Calculated properties

Y₂Ge₃N₄O₃ (P-42₁m, No. 113), (100) surface, 11.7 Å thick film / HSE06 / E_vac − E_CBM 2.7 eV
K₂CuCoH₆ (P-3m1, No. 164), (11-20) surface, 8.3 Å thick film / LDA / E_vac − E_CBM 2.8 eV
LiYI₄ (P2/m, No. 10), two-dimensional crystal, 1L nanosheet / r2SCAN+D3(BJ) / E_vac − E_CBM 4.0 eV
HfVO₄, (001)-oriented slab, film thickness ca. 10 Å, Miller indices {110} referred to the underlying tetragonal lattice / HSE06 (remark: doubtful) / E_vac − E_CBM 7.5 eV
CaSn₂Te₃, (001)-oriented slab, thickness ≈ 13 Å, indexed as {110} in the underlying cubic cell, S substituted for the outermost Te / r²SCAN / E_vac − E_CBM 4.2 eV
NiAs-type MgTe (P63/mmc), (11-20) surface, 8.4 Å film / LDA / E_vac − E_CBM 4.3 eV
YScIn₂N₄ (P4mm, No. 99), (110) surface, 7.0 Å thick film / HSE06 / E_vac − E_CBM 2.7 eV
CsAlTe₂ (C2/c, No. 15), (100) surface, 11.1 Å thick film / BLYP / E_vac − E_CBM 2.1 eV
InSbSSe2, neutral Se vacancy (next to 3 Sb) in a sheet, 35-atom cell / HSE06 (remark: doubtful) / E_vac − E_CBM 4.3 eV
MgHg₂SeTe₂ (Cm, No. 8), (010) surface, 9.0 Å thick film / HSE06 / E_vac − E_CBM 4.0 eV
copper germanium selenide (Cu₂GeSe₃) (Cmc2₁, No. 36), (100) surface, 17.5 Å thick film / MS-PBEl / E_vac − E_CBM 4.2 eV
Zn₅S₄Se (I-4m2, No. 119), (100) surface, 3.8 Å thick film / HSE06 / E_vac − E_CBM 2.8 eV